Q: What does r2SCAN give for a Zn atom (bonded to 4 O; 3.30 Å from the defect) at interstitial H (charge -1; as H on metal; nearest metals Ga at 1.6 Å, Zn at 1.8 Å, Zn at 2.9 Å, Zn at 3.2 Å and Zn at 3.3 Å) in InGaZnO<sub>4</sub> (amorphous) (remark: such values missed their lab check; a learned potential made the glass; the structure isn't a minimum in HSE06; usually not the lowest form at this charge; the sign means little, as η is near 1)?
A: The nuclear quadrupole coupling constant C_Q of ⁶⁷Zn is 14.0 MHz and the asymmetry parameter of the nuclear quadrupole interaction is 0.92.